First-principles data

| formula | space group | theory | result |
|---|---|---|---|
| lukkulaisvaaraite (Pd₁₄Ag₂Te₉) | - | r2SCAN | mean Bader charge on silver atoms 0.22 e; mean Bader charge on palladium atoms -0.13 e; mean Bader charge on tellurium atoms 0.16 e |
| Ti4C2ON | R-3m | r2SCAN | mean Bader charge on titanium atoms 1.79 e; mean Bader charge on carbon atoms -1.96 e; mean Bader charge on oxygen atoms -1.46 e; mean Bader charge on nitrogen atoms -1.78 e |
| tetragonal SnGaPt₄ | P4/mmm | r2SCAN | mean Bader charge on platinum atoms -0.53 e; mean Bader charge on gallium atoms 0.94 e; mean Bader charge on tin atoms 1.18 e |
| monoclinic SnCs₃Cl₆ | P2₁/c | r2SCAN+rVV10 | mean Bader charge on cesium atoms 0.87 e; mean Bader charge on tin atoms 1.70 e; mean Bader charge on chlorine atoms -0.72 e |
| tetragonal Al₂Pd₃Ti | P4/mmm | r2SCAN | mean Bader charge on titanium atoms 1.31 e; mean Bader charge on palladium atoms -1.68 e; mean Bader charge on aluminum atoms 1.86 e |
| monoclinic BiNaCl₄ | C2/c | r2SCAN+rVV10 | mean Bader charge on sodium atoms 0.88 e; mean Bader charge on bismuth atoms 1.74 e; mean Bader charge on chlorine atoms -0.66 e |
| C10H9BrCuNS | P-1 | r2SCAN+rVV10 | mean Bader charge on nitrogen atoms -1.31 e; mean Bader charge on hydrogen atoms 0.06 e; mean Bader charge on copper atoms 0.52 e; mean Bader charge on carbon atoms 0.05 e; mean Bader charge on sulfur atoms 0.27 e; mean Bader charge on bromine atoms -0.60 e |
| rhombohedral La₈P₃OSe₄ | R3̄m | r2SCAN+rVV10 | mean Bader charge on lanthanum atoms 1.60 e; mean Bader charge on phosphorus atoms -1.88 e; mean Bader charge on oxygen atoms -1.49 e; mean Bader charge on selenium atoms -1.42 e |
| rhombohedral BiSc₂Te | R3m | r2SCAN+rVV10 | mean Bader charge on scandium atoms 1.51 e; mean Bader charge on bismuth atoms -1.62 e; mean Bader charge on tellurium atoms -1.41 e |
| orthorhombic AlGd₂ | Pnma | r2SCAN | mean Bader charge on gadolinium atoms 0.93 e; mean Bader charge on aluminum atoms -1.85 e |
| monoclinic Al₃Pt₂MgCa₂ | Cm | r2SCAN | mean Bader charge on calcium atoms 1.37 e; mean Bader charge on magnesium atoms 1.37 e; mean Bader charge on platinum atoms -3.68 e; mean Bader charge on aluminum atoms 1.08 e |
| orthorhombic In₂PdSc | Cmcm | r2SCAN | mean Bader charge on scandium atoms 1.54 e; mean Bader charge on palladium atoms -1.29 e; mean Bader charge on indium atoms -0.13 e |